Calculated properties

| Compound | Symmetry | Case | Functional | Remark | Result |
|---|---|---|---|---|---|
| TiPdIn | - | (10-10) slab, approx. thickness 8 Å, Mg instead of the outermost In | HSE06 hybrid DFT | - | density of states within about 0.2 eV of the Fermi level 0.631 states/eV per atom |
| FePtCu | Imm2, #44 | (1 1 0)-oriented surface, slab thickness = 8.6 Å | HISS | - | density of states within about 0.2 eV of the Fermi level 0.264 states/eV per atom; spin polarisation near the Fermi level -3.37 %; largest spin moment on one atom 3.562 μB |
| NbAu2Ag | - | (110) film, about 8 Å thick, with Zn for the outermost Ag | WC | doubtful | density of states within about 0.2 eV of the Fermi level 0.836 states/eV per atom |
| Sc5CN4 | I4/m, #87 | (0 0 1)-oriented surface, slab thickness = 4.5 Å | rev-vdW-DF2 | - | density of states within about 0.2 eV of the Fermi level 0.438 states/eV per atom |
| Pt2Cu | Cmcm | (001) surface, 9.7 Å film | HSE06 hybrid DFT | - | density of states within about 0.2 eV of the Fermi level 0.523 states/eV per atom |
| IrNiCu2 | P4mm, #99 | (1 1 0)-oriented surface, slab thickness = 5.5 Å | r2SCAN meta-GGA | - | density of states within about 0.2 eV of the Fermi level 1.177 states/eV per atom |
| Ni2AgIn2 | P3m1, #156 | (11-20)-oriented surface, slab thickness = 8.6 Å | r2SCAN meta-GGA | doubtful | density of states within about 0.2 eV of the Fermi level 0.603 states/eV per atom |
| MnN | I4/m | (110) surface, 10.5 Å film | r2SCAN meta-GGA | - | density of states within about 0.2 eV of the Fermi level 0.712 states/eV per atom |